[DFT-LDA] D019 Ti3In (P6_3/mmc, hexagonal): density of states within about 0.4 eV of the Fermi level = 1.308 states/eV per atom
[HSE06 hybrid DFT] CeGa2 (P6/mmm, hexagonal) (remark: doubtful: the cells may be in different spin or electronic states, so their differences needn't come from the stated change): density of states within about 0.4 eV of the Fermi level = 0.437 states/eV per atom, spin polarisation near the Fermi level = 0.86 %, largest spin moment on one atom = 0.971 μB
[GGA-PBEsol] MnFe3Ni8 (F222, orthorhombic), Pt incorporated on the Fe sublattice (Pt(Fe)) (next to 12 Ni), 1 of 9 replaced: density of states within about 0.4 eV of the Fermi level = 1.110 states/eV per atom, spin polarisation near the Fermi level = -31.24 %, net spin moment of the cell = 45.55 μB, largest spin moment on one atom = 2.901 μB
[optB88-vdW] 1T-zirconium ditelluride (P-3m1, trigonal): density of states within about 0.4 eV of the Fermi level = 0.326 states/eV per atom
[HSE06 hybrid DFT] Ca2Cu3NiAs4 (P-4m2, tetragonal): density of states within about 0.4 eV of the Fermi level = 0.310 states/eV per atom
[GGA-PBEsol] W2CoRuCu3Ni (C2/m, monoclinic): density of states within about 0.4 eV of the Fermi level = 1.051 states/eV per atom, spin polarisation near the Fermi level = 4.87 %, highest zone-centre vibration of the computed cell = 258.2 cm⁻¹, largest spin moment on one atom = 0.448 μB
[r²SCAN+rVV10] VW2Si6 (I4/mmm, tetragonal), Mn incorporated on the vanadium sublattice (Mn(V)), 1 of 4 replaced: density of states within about 0.4 eV of the Fermi level = 0.213 states/eV per atom
[optB86b-vdW] delafossite PdCoO2 (R-3m, rhombohedral), W incorporated on the Co sublattice (W(Co)), dopant: W, 14.3%: density of states within about 0.4 eV of the Fermi level = 0.487 states/eV per atom
[GGA-PBEsol] Ba2Pd4AuGe3 (P-4m2, tetragonal), neutral Pd antisite on the Ge site (Pd(Ge)) (4-fold site), supercell of 30 atoms: density of states within about 0.4 eV of the Fermi level = 0.510 states/eV per atom
[HSEsol] Ni5SbGe2S8 (I-4m2, tetragonal), dopants on mutually distant sites: density of states within about 0.4 eV of the Fermi level = 0.505 states/eV per atom
[DFT-LDA] SnGe6 (R-3m, rhombohedral), neutral H at an interstitial site (H(i)), supercell of 42 atoms: density of states within about 0.4 eV of the Fermi level = 0.109 states/eV per atom
[HSE06 hybrid DFT] AgAl5 (P3m1), Ge substituting for Al (site 6 of 10), 1 in 40: density of states within about 0.4 eV of the Fermi level = 0.330 states/eV per atom